Computed values

Formula	Case	Functional	Remark	C_Q(¹⁷O) [MHz]	ηQ
amorphous InGaZnO4 (cooled at 270 K/ps)	O atom (bonded to 3 In; 3.04 Å from the defect) at an O vacancy holding one H (charge -1; as H on metal; the missing O was bonded to 2 In and 1 Ga; nearest metals In at 1.8 Å, Ga at 2.1 Å, In at 2.4 Å, In at 3.5 Å and Ga at 3.5 Å)	r²SCAN	such values missed their lab check; a learned potential made the glass; it may ionize in a larger cell; metals trap two of the electrons, and in HSE06 such forms are almost never as stable as charge +1	4.74	0.40